Simulation summary

Crystal, Symmetry, System, Theory, Hole mass (harmonic mean over directions) [m_e], Energy relative to the unstrained cell [meV/atom], "Mean in-plane stress, positive in tension [GPa]"
HfPtS4, P2/m, "+1.5% biaxial strain in the (100) plane, other dimensions held", r²SCAN+D3(BJ), 0.763, 4.612, 2.467